First-principles data

AuInNi<sub>8</sub>Sn<sub>2</sub> in No. 156, under 16 GPa pressure by vdW-DF2 => density of electronic states g(E) within roughly 0.4 eV on either side of the Fermi level 0.857 states/eV per atom
TaGe2 in Pnma by DFT-PBEsol => density of electronic states g(E) within roughly 0.4 eV on either side of the Fermi level 0.466 states/eV per atom
Ge<sub>2</sub>Rh<sub>2</sub>U in No. 139, uniaxial ε_[100] = +2.4%, ε<sub>⊥</sub> = 0 by PBEsol+SOC => density of electronic states g(E) within roughly 0.4 eV on either side of the Fermi level 1.426 states/eV per atom, maximum local spin moment 1.652 μB, largest single-atom μ<sub>orb</sub> (magnitude) 2.798 μB
Hf<sub>3</sub>N<sub>7</sub>V<sub>4</sub> in No. 12 by DFT-r2SCAN => density of electronic states g(E) within roughly 0.4 eV on either side of the Fermi level 0.289 states/eV per atom
Ag2ZnGeSe3Te in Ama2 by DFT-r2SCAN => density of electronic states g(E) within roughly 0.4 eV on either side of the Fermi level 0.351 states/eV per atom, ΔE vs. Cm order 43.79 meV per atom
Cr<sub>3</sub>Mo<sub>3</sub>Si<sub>2</sub> in No. 148 by DFT-PBEsol => density of electronic states g(E) within roughly 0.4 eV on either side of the Fermi level 0.618 states/eV per atom
Hf<sub>2</sub>IrO<sub>8</sub>Ti in No. 12 by DFT-r2SCAN => density of electronic states g(E) within roughly 0.4 eV on either side of the Fermi level 0.202 states/eV per atom, spin polarisation near the Fermi level -71.88 %, maximum local spin moment 0.653 μB
CoNiSi<sub>2</sub>Zr in No. 22, with the lattice vectors of CoPdZrSi<sub>2</sub> by r²SCAN+rVV10 => density of electronic states g(E) within roughly 0.4 eV on either side of the Fermi level 0.468 states/eV per atom, spin polarisation near the Fermi level -2.69 %, maximum local spin moment 1.035 μB
GeLa<sub>4</sub>PTe<sub>2</sub> in No. 74, Imma-type order, 62% pairs of dissimilar atoms by DFT-HSE06 => density of electronic states g(E) within roughly 0.4 eV on either side of the Fermi level 0.298 states/eV per atom
AgCu<sub>2</sub>GaS<sub>4</sub> in No. 31, uniaxial ε_[001] = -3%, ε<sub>⊥</sub> = 0 by TPSS => density of electronic states g(E) within roughly 0.4 eV on either side of the Fermi level 0.661 states/eV per atom
Ni<sub>3</sub>P<sub>4</sub>PdTi<sub>2</sub>Zr in No. 6, -1.5% isotropic strain within the (001) plane by DFT-PBEsol => density of electronic states g(E) within roughly 0.4 eV on either side of the Fermi level 0.431 states/eV per atom, E<sub>strained</sub> − E<sub>unstrained</sub> 6.180 meV per atom, average in-plane stress (σ<sub>xx</sub> + σ<sub>yy</sub>)/2 (tensile > 0) -4.685 GPa
Nb<sub>3</sub>Ta<sub>8</sub> in No. 12 by vdW-DF-cx => density of electronic states g(E) within roughly 0.4 eV on either side of the Fermi level 1.360 states/eV per atom
NbS2 in P-6m2 by r²SCAN+D3(BJ) => density of electronic states g(E) within roughly 0.4 eV on either side of the Fermi level 0.687 states/eV per atom
ordered TiS<sub>0.5</sub>Te<sub>0.75</sub>Se<sub>0.75</sub> in No. 6, with the lattice vectors of W<sub>4</sub>S<sub>2</sub>Te<sub>3</sub>Se<sub>3</sub> by r²SCAN+rVV10 => density of electronic states g(E) within roughly 0.4 eV on either side of the Fermi level 0.652 states/eV per atom
Co<sub>2</sub>PdPt in No. 123, ferromagnetically ordered by LDA (VWN) => density of electronic states g(E) within roughly 0.4 eV on either side of the Fermi level 1.256 states/eV per atom, spin polarisation near the Fermi level -59.84 %, maximum local spin moment 1.876 μB
In<sub>2</sub>Ru<sub>8</sub>Sc<sub>5</sub>Ti in No. 10 by optB86b-vdW => density of electronic states g(E) within roughly 0.4 eV on either side of the Fermi level 0.838 states/eV per atom
Al<sub>3</sub>Co<sub>3</sub>Ti<sub>2</sub> in No. 166, with the lattice vectors of Ti<sub>2</sub>Al<sub>3</sub>Pt<sub>3</sub> by AM05 (remark: doubtful: the average over energy may be far from the value at the Fermi level itself, and can even change the other way) => density of electronic states g(E) within roughly 0.4 eV on either side of the Fermi level 0.994 states/eV per atom
S<sub>2</sub>Se<sub>4</sub>Sn<sub>3</sub>Te<sub>2</sub>W in No. 6 by r²SCAN+rVV10 => density of electronic states g(E) within roughly 0.4 eV on either side of the Fermi level 0.260 states/eV per atom
Fe<sub>3</sub>RuTi<sub>4</sub> in No. 139, under 4 GPa pressure by DFT-PBEsol (remark: doubtful: the average over energy may be far from the value at the Fermi level itself, and can even change the other way) => density of electronic states g(E) within roughly 0.4 eV on either side of the Fermi level 0.455 states/eV per atom
AlNi<sub>12</sub>P<sub>3</sub> in No. 123, +0.8% isotropic strain within the (100) plane by DFT-HSE06 => density of electronic states g(E) within roughly 0.4 eV on either side of the Fermi level 0.406 states/eV per atom, E<sub>strained</sub> − E<sub>unstrained</sub> 1.246 meV per atom, average in-plane stress (σ<sub>xx</sub> + σ<sub>yy</sub>)/2 (tensile > 0) 2.324 GPa
Co<sub>3</sub>GeNb<sub>2</sub> in No. 194 by DFT-PBEsol => density of electronic states g(E) within roughly 0.4 eV on either side of the Fermi level 1.172 states/eV per atom
C<sub>2</sub>TaZr<sub>3</sub> in No. 12 by DFT (LDA) => density of electronic states g(E) within roughly 0.4 eV on either side of the Fermi level 0.589 states/eV per atom
Nb2SnReSe8 in Cm, no. 8 by DFT (LDA) => density of electronic states g(E) within roughly 0.4 eV on either side of the Fermi level 0.397 states/eV per atom
C14 Co<sub>2</sub>Ta in No. 194, +3% axial strain in the [11-20] direction by DFT-r2SCAN => density of electronic states g(E) within roughly 0.4 eV on either side of the Fermi level 1.364 states/eV per atom, E<sub>strained</sub> − E<sub>unstrained</sub> 11.79 meV per atom, σ (uniaxial, tension positive) 10.07 GPa
Pt<sub>4</sub>S<sub>3</sub>Se<sub>7</sub>Ti in No. 156 by rev-vdW-DF2 => density of electronic states g(E) within roughly 0.4 eV on either side of the Fermi level 0.301 states/eV per atom
Co<sub>4</sub>Cu<sub>3</sub>Ni<sub>5</sub> in No. 25, under 20 GPa pressure by AM05 => density of electronic states g(E) within roughly 0.4 eV on either side of the Fermi level 1.293 states/eV per atom, spin polarisation near the Fermi level -57.50 %, maximum local spin moment 1.572 μB
CoGa<sub>8</sub>La<sub>2</sub> in No. 123, with the lattice vectors of Lu<sub>2</sub>CoGa<sub>8</sub> by DFT (LDA) => density of electronic states g(E) within roughly 0.4 eV on either side of the Fermi level 0.362 states/eV per atom
Co<sub>3</sub>Ta in No. 166 by DFT-r2SCAN => density of electronic states g(E) within roughly 0.4 eV on either side of the Fermi level 0.894 states/eV per atom
Ba2SrAl2SnO9 in P-3m1, +0.75% biaxial strain in the (0001) plane by TM => density of electronic states g(E) within roughly 0.4 eV on either side of the Fermi level 0.701 states/eV per atom
B<sub>2</sub>Fe<sub>5</sub>Si in No. 140, +2.4% axial strain in the [100] direction by DFT-PBEsol => density of electronic states g(E) within roughly 0.4 eV on either side of the Fermi level 0.938 states/eV per atom, spin polarisation near the Fermi level -41.14 %, maximum local spin moment 1.865 μB, E<sub>strained</sub> − E<sub>unstrained</sub> 4.007 meV per atom, σ (uniaxial, tension positive) 5.431 GPa
S<sub>8</sub>Ta<sub>2</sub>VW in No. 44, under 0.5 GPa pressure by rev-vdW-DF2 => density of electronic states g(E) within roughly 0.4 eV on either side of the Fermi level 0.567 states/eV per atom
Bi<sub>5</sub>S<sub>5</sub>Sn in No. 12 by TM => density of electronic states g(E) within roughly 0.4 eV on either side of the Fermi level 0.400 states/eV per atom